Simulation summary

HSE06 on r2SCAN geometries predicts that an O atom (bonded to 3 In and 1 Ga; 2.70 Å from the defect) at an O vacancy holding two H (charge +2; as one H on metal and a hydroxyl; the missing O was bonded to 3 In and 1 Ga; nearest metals Ga at 1.8 Å, In at 2.2 Å, In at 2.5 Å, In at 2.8 Å and In at 3.6 Å) in amorphous In-Ga-Zn oxide (In:Ga:Zn = 10:1:1) (remark: such values missed their lab check; a learned potential made the glass; includes a lasting rearrangement of the glass) has a ¹⁷O QCC (C_Q) of -2.95 MHz.

r2SCAN meta-GGA predicts that an O atom (bonded to 1 Ga and 2 Zn at 1.83 to 1.99 Å) (the lower in coupling of 2 such) in amorphous oxide of Ga and Zn in the atomic ratio 1:1 (undefected host, quenched structure no. 7) (remark: such values missed their lab check; a learned potential made the glass) has a ¹⁷O QCC (C_Q) of -3.42 MHz and a quadrupole asymmetry parameter η of 0.68.

LAK on r2SCAN geometries predicts that an O atom (bonded to 2 In and 2 Zn; 2.94 Å from the defect) at an O vacancy holding one H (charge +1; as H on metal; the missing O was bonded to 2 In and 2 Zn; nearest metals In at 1.8 Å, In at 2.1 Å, Zn at 2.4 Å, Zn at 2.7 Å and Zn at 2.9 Å) in amorphous 5:1:6 indium-gallium-zinc oxide (remark: such values missed their lab check; a learned potential made the glass; includes a lasting rearrangement of the glass) has a ¹⁷O QCC (C_Q) of -1.76 MHz.

r2SCAN meta-GGA gives an O atom (bonded to 2 Ga and 1 Zn at 1.81 to 2.07 Å) in amorphous 1:4:1 indium-gallium-zinc oxide (undefected host, quenched structure no. 5) (remark: such values missed their lab check; a learned potential made the glass) a ¹⁷O QCC (C_Q) of -4.72 MHz and a quadrupole asymmetry parameter η of 0.78.